First-principles data

Cd2GeSe4 (space group I-42m, No. 121); HSE06; net magnetic moment μ 0.00 μB per atom
Y2Co3Si (space group R-3m), (11-23) surface, no spin; PBEsol; surface energy per unit area 1.68 J/m^2
Ga2CuAsTe2 (space group I-4m2, No. 119); HSE06; computed direct band gap 0.94 eV
BiAsSe3 (space group Pnma, No. 62), against: water; G0W0 from r²SCAN; computed E_g^QP (G₀W₀) 0.90 eV
SnHgAg2SeS3 (space group Cm, No. 8), neutral Se vacancy; r²SCAN+rVV10; change in net magnetic moment per vacancy 0.00 Bohr magnetons
NbBiO4 (space group P-1, No. 2); r2SCAN; bulk modulus K 88 GPa
BaS3 (space group P-421m); r²SCAN+rVV10; electron effective mass m* 0.78 m_e
SnZrCu2 (space group P63/mmc, No. 194); PBEsol; cell volume per atom 16.5 Å^3/atom